First-principles data

Sc₂RuZn₃ [#166], 99Ru Mössbauer spectrum by r2SCAN → isomeric shift of ruthenium referred to Ru metal -0.24 mm/s, signed quadrupole coupling constant (QCC) of Ru 0.00 mm/s, EFG tensor eigenvalue Vzz for Ru -0.037 ×10²¹ V/m², Ru-site field-gradient asymmetry parameter 0.00
Mg₃Ga₃Al [#12] by r2SCAN → N_4s(EF) of Ga in states/(eV·Ga atom) 0.058, N_4p(EF) of Ga in states/(eV·Ga atom) 0.39, N_3p(EF) of Al in states/(eV·Al atom) 0.19
Sr3Ga3Al2 [Cmcm] by r2SCAN → number of 4s electrons per gallium atom in filled states 1.3, occupied Ga 4s band center relative to the Fermi level -6.05 eV, number of 4p electrons per gallium atom in filled states 2.7, occupied Ga 4p band center relative to the Fermi level -1.86 eV, number of 3p electrons per aluminum atom in filled states 2.4, occupied Al 3p band center relative to the Fermi level -2.55 eV
Y₁₁In₆Ge₄ [#139] by r2SCAN → volume per atom 26 Å^3/atom
Y₃MgRu [#69] by r2SCAN → N_4d(EF) of Y in states/(eV·Y atom) 1.11, N_4d(EF) of Ru in states/(eV·Ru atom) 0.44
Mg₂Pt₉Ge [#123] by r2SCAN → optical absorption per unit volume of a small spherical particle in water between 400 and 700 nm 11 μm²/μm³, optical absorption per unit volume of a small spherical particle in water between 700 and 1350 nm 4.2 μm²/μm³
C₄H₁₀N₈NiS₂ [#15] by r2SCAN+rVV10 → compression modulus 26 GPa
GdOs2GeSi [I4mm] by r2SCAN → magnetization M 1.4 Bohr magnetons per atom
Ta2Se3 [C2/m] by r2SCAN → N_5d(EF) of Ta in states/(eV·Ta atom) 0.58, N_4p(EF) of Se in states/(eV·Se atom) 0.13
KCeMgBr₆ [#163] by r2SCAN+U shifted to the HSE06 gap → long-wavelength refractive index 1.64, optical permittivity ε_opt 2.68, n at 589 nm 1.66, Δn(λ → ∞) 0.026, optical birefringence at 589 nm 0.028, constringence 50
Sc5PdAl4 [P4/mmm] by r2SCAN → C11 115 GPa, C12 77.0 GPa, C13 75.2 GPa, C33 109 GPa, C44 76.5 GPa, C66 86.7 GPa
K₂SnAs₂Se₆ [#147] by r2SCAN+rVV10 → C11 67.6 GPa, C12 34.3 GPa, C13 10.5 GPa, C33 38.0 GPa, C44 11.2 GPa, C14 1.1 GPa
In₂Sn₂S₅ [#12] by r2SCAN+rVV10 → C11 34.6 GPa, C12 28.4 GPa, C13 20.8 GPa, C22 72.7 GPa, C23 39.7 GPa, C33 93.5 GPa
LiYW₂O₈ [#13] by r2SCAN → electron effective mass along the b axis 3.5 m₀, effective electron mass at 9° to the a* axis 4.8 m₀, me* (9° from [001]) 11 m₀
La6Ru2Zn [C2/m] by r2SCAN → number of 5d electrons per lanthanum atom in filled states 2.4, occupied La 5d band center relative to the Fermi level -1.56 eV, number of 4f electrons per lanthanum atom in filled states 0.2, occupied La 4f band center relative to the Fermi level -1.44 eV, number of 4d electrons per ruthenium atom in filled states 7.3, occupied Ru 4d band center relative to the Fermi level -2.16 eV
Y2Pt4CuSb3 [P-4m2] by r2SCAN → number of 5s electrons per antimony atom in filled states 1.5, occupied Sb 5s band center relative to the Fermi level -10.80 eV, number of 5p electrons per antimony atom in filled states 3.5, occupied Sb 5p band center relative to the Fermi level -4.52 eV
MgPd₂Zn₂ [#127] by r2SCAN → optical absorption per unit volume of a small spherical particle in water between 400 and 700 nm 21 μm²/μm³, optical absorption per unit volume of a small spherical particle in water between 700 and 1350 nm 6.4 μm²/μm³
In₂Zr₃OF₁₂ [#166] by r2SCAN → E_f -3.6 eV atom⁻¹
Zr2FeNiSb2 [R3m] by r2SCAN → C11 243 GPa, C12 83.2 GPa, C13 91.4 GPa, C33 235 GPa, C44 90.0 GPa, C14 15.0 GPa
CsCN3O6 [P21/c] by r2SCAN → shortest N–O bond length 1.23 angstrom, shortest C–N bond length 1.39 angstrom, shortest Cs–O bond length 3.07 angstrom
RbYSeS [#186] by r2SCAN+rVV10 → E_f -2.1 eV atom⁻¹
NiAuAl₂ [#123] by r2SCAN → number of 3d electrons per nickel atom in filled states 9.0, occupied Ni 3d band center relative to the Fermi level -2.54 eV, number of 5d electrons per gold atom in filled states 9.6, occupied Au 5d band center relative to the Fermi level -6.15 eV, number of 3p electrons per aluminum atom in filled states 2.4, occupied Al 3p band center relative to the Fermi level -4.95 eV
MnGa₂AsO₈ [#65] by r2SCAN+U → ε2 at 0.5 eV excluding the intraband (Drude) term 7.7, ε2 at 0.75 eV excluding the intraband (Drude) term 2.9, ε2 at 1 eV excluding the intraband (Drude) term 1.5, ε2 at 1.25 eV excluding the intraband (Drude) term 1.2, ε2 at 1.5 eV excluding the intraband (Drude) term 1.0, ε2 at 2 eV excluding the intraband (Drude) term 0.39
La₅Cu₄AuAl₁₅ [#107] by r2SCAN → ε2 at 3 eV excluding the intraband (Drude) term 17, ε2 at 5 eV excluding the intraband (Drude) term 9.1
Ca₄YO(BO₃)₃ [#8] by r2SCAN → EFG tensor eigenvalue Vzz for Y -9.19 ×10²¹ V/m², Y-site field-gradient asymmetry parameter 0.48
RhPt2Ge4 [C2/m] by r2SCAN → shear modulus 70.1 GPa, Young modulus 180 GPa, Poisson's ratio ν 0.29, ρ 11 g/cm^3, bulk modulus 136 GPa, universal anisotropy index A^U 0.85
CsCdIBr₂ [#11] by r2SCAN+rVV10 → hole effective mass along b 3.7 m₀, hole effective mass perpendicular to the ab plane 4.4 m₀, hole effective mass along [100] 5.7 m₀
LaAg2Al2 [I4/mmm] by r2SCAN → shear modulus 33.1 GPa, Young modulus 87.4 GPa, Poisson's ratio ν 0.32, ρ 6.31 g/cm^3, bulk modulus 80.6 GPa, universal anisotropy index A^U 0.43
La2Ir3AuSn4 [P-4m2], 119Sn Mössbauer spectrum by r2SCAN → mean IS (vs. CaSnO₃ or SnO₂) 1.57 mm/s
MnPd6Au [P4/mmm] by r2SCAN → E_f -0.2 eV atom⁻¹
V₅Rh₄Ir [#123] by r2SCAN → optical absorption per unit volume of a small spherical particle in water between 400 and 700 nm 7.7 μm²/μm³, optical absorption per unit volume of a small spherical particle in water between 700 and 1350 nm 3.7 μm²/μm³
Hf₃Co₂Zn₃ [#189] by r2SCAN → interband ε2 averaged over 800–2500 nm 45